## PtRhSe2 [R3m]
rev-vdW-DF2 results
formation energy: -0.19 eV per atom

## wurtzite magnesium sulfide [P63mc, hexagonal]
HSEsol results
calculated least direct gap: 4.43 eV
density: 2.10 g/cm³
energy above competing phases: 54 meV/atom
measured: MgS (Fm-3m): density = 2.68 g/cm³ (pycnometry)

## Ti3CoI2 [P63mc, hexagonal]
r²SCAN results
transmittance of daylight through a film 200 nm thick: 0.00 %
plasmonic quality −ε1/ε2 at 555 nm: 0.00
reflectance at 555 nm: 41 %
contrast of the reflectance between polarisations at 555 nm: 1 points

## La3BiO3Se3 [R-3m], (0001) surface
r2SCAN+rVV10 results
ionization potential: 6.26 eV

## LaY3Rh3PtSbTe3 [Amm2]
r²SCAN results
net magnetic moment: 0.00 μB per atom

## Pa2BeB10 [Cmmm]
r²SCAN results
net magnetic moment: 0.00 μB per atom

## Co16Zr3Lu5 [P3m1, trigonal]
r²SCAN results
volume: 14.4 Å³ per atom

## Bi4Hf3CsTe [P6/mmm, hexagonal], spin-orbit: if heavy
the Boltzmann equation for a metal (on r2SCAN's electron-phonon coupling, with PBEsol's spin-orbit correction) results
phonon-limited resistivity at 300 K in r2SCAN, with any correction for spin-orbit coupling: 76.24 μΩ cm
phonon-limited resistivity at 300 K along the best direction: 51.14 μΩ cm
ratio of the highest to the lowest resistivity by direction: 80.43
mean free path of electrons at 300 K in r2SCAN, with any correction for spin-orbit coupling: 4.1 nm
Drude lifetime of the electrons at 300 K in r2SCAN, with any correction for spin-orbit coupling: 7.3 fs
resistivity at 300 K of a square wire 8 nm wide in r2SCAN, with any correction for spin-orbit coupling: 66.4 μΩ cm